Simulation summary

Sn2BiTaO6 [R-3, No. 148] was studied in PBE, where its single-crystal elastic constant C13 equals 42.07 GPa, its single-crystal elastic constant C33 equals 86.02 GPa, its single-crystal elastic constant C44 equals 54.61 GPa, its Hill-averaged Poisson ratio equals 0.290, its longitudinal sound velocity vl (polycrystalline) equals 3.918 km s⁻¹ and its transverse elastic wave velocity in the polycrystal equals 2.132 km s⁻¹. Within PBE, Ga3InO6 [R3] is found to have a single-crystal elastic constant C13 of 103.5 GPa, a single-crystal elastic constant C33 of 272.5 GPa, a single-crystal elastic constant C44 of 62.13 GPa, a Hill-averaged Poisson ratio of 0.318, a longitudinal sound velocity vl (polycrystalline) of 6.566 km s⁻¹ and a transverse elastic wave velocity in the polycrystal of 3.396 km s⁻¹. Al5InP6 [P31m, No. 157] was studied in r2SCAN, where its single-crystal elastic constant C13 equals 42.76 GPa, its single-crystal elastic constant C33 equals 178.6 GPa, its single-crystal elastic constant C44 equals 38.65 GPa, its Hill-averaged Poisson ratio equals 0.270, its calculated Vickers hardness (empirical relation) equals 7.107 GPa and its longitudinal sound velocity vl (polycrystalline) equals 7.265 km s⁻¹. SnSi2C3 [P63mc] was studied in r2SCAN, where its single-crystal elastic constant C13 equals 58.07 GPa, its single-crystal elastic constant C33 equals 479.9 GPa, its single-crystal elastic constant C44 equals 117.5 GPa, its Hill-averaged Poisson ratio equals 0.195, its calculated Vickers hardness (empirical relation) equals 21.71 GPa and its longitudinal sound velocity vl (polycrystalline) equals 8.890 km s⁻¹. BiTeF [P63mc, No. 186] was studied in PBE+D3(BJ), where its single-crystal elastic constant C13 equals 21.56 GPa, its single-crystal elastic constant C33 equals 38.52 GPa, its single-crystal elastic constant C44 equals 2.74 GPa and its Hill-averaged Poisson ratio equals 0.376. Within PBEsol, Pb2HfTiO6 [P4mm, No. 99] is found to have a single-crystal elastic constant C13 of 87.17 GPa, a single-crystal elastic constant C44 of 31.21 GPa, a Hill-averaged Poisson ratio of 0.324, a longitudinal sound velocity vl (polycrystalline) of 4.552 km s⁻¹, a transverse elastic wave velocity in the polycrystal of 2.324 km s⁻¹ and a Debye temperature (elastic) of 326.7 K. Within PBEsol, MoAs [I41md, No. 109] (same cell size and shape as NbAs) is found to have a single-crystal elastic constant C13 of 98.19 GPa, a single-crystal elastic constant C33 of 197.1 GPa and a single-crystal elastic constant C44 of 76.17 GPa. Na2MgZnAs2 [P-4m2] was studied in LDA, where its single-crystal elastic constant C13 equals 22.39 GPa, its single-crystal elastic constant C33 equals 76.60 GPa and its single-crystal elastic constant C44 equals 21.32 GPa. Within PBE, InBN2 [P-4m2, No. 115] is found to have a single-crystal elastic constant C13 of 140.3 GPa, a single-crystal elastic constant C33 of 403.6 GPa, a single-crystal elastic constant C44 of 112.2 GPa, a Hill-averaged Poisson ratio of 0.273, a longitudinal sound velocity vl (polycrystalline) of 7.475 km s⁻¹ and a transverse elastic wave velocity in the polycrystal of 4.179 km s⁻¹. As measured, Ag (Fm-3m) has a longitudinal speed of sound of 3.704 km/s (293 K) and a transverse speed of sound of 1.61 km/s (isotropic). As measured, Ag (fcc, Fm-3m) has a Poisson's ratio of 0.37. 4H hexagonal Ag was studied in PBEsol, where its single-crystal elastic constant C13 equals 83.92 GPa, its single-crystal elastic constant C33 equals 192.9 GPa, its single-crystal elastic constant C44 equals 31.78 GPa, its Hill-averaged Poisson ratio equals 0.367, its longitudinal sound velocity vl (polycrystalline) equals 3.898 km s⁻¹ and its transverse elastic wave velocity in the polycrystal equals 1.786 km s⁻¹. GeCuPF [P4/mmm] (on the lattice of SnCuPF) was studied in PBEsol, where its single-crystal elastic constant C13 equals 30.37 GPa, its single-crystal elastic constant C33 equals 242.1 GPa, its single-crystal elastic constant C44 equals 29.02 GPa, its Hill-averaged Poisson ratio equals 0.201, its longitudinal sound velocity vl (polycrystalline) equals 4.314 km s⁻¹ and its transverse elastic wave velocity in the polycrystal equals 2.640 km s⁻¹. CuGaS2 [P4/mmm, No. 123] was studied in PBEsol, where its single-crystal elastic constant C13 equals 75.00 GPa, its single-crystal elastic constant C33 equals 188.9 GPa, its single-crystal elastic constant C44 equals 49.93 GPa, its Hill-averaged Poisson ratio equals 0.297, its longitudinal sound velocity vl (polycrystalline) equals 5.739 km s⁻¹ and its transverse elastic wave velocity in the polycrystal equals 3.083 km s⁻¹.